{"compound": "ZnSnO3 glass", "system": "reaction Sn-O + H2 → Sn-H + H-O of one molecule with one Sn-O bond, FS, typical bond of 2.09 Å, Sn bonded to 6 O, leaving O to 2 Sn and 1 Zn at 98° and 108° to it", "method": "r²SCAN+rVV10", "remark": "a learned potential made the glass; other bonds change too; reducing the cations instead may be far more favourable", "Bader charge of the attacked Sn [e]": 2.30, "Bader charge of the leaving O [e]": -1.31, "Bader charge of the molecule's attacking H [e]": -0.30, "Bader charge of the transferred H [e]": 0.58}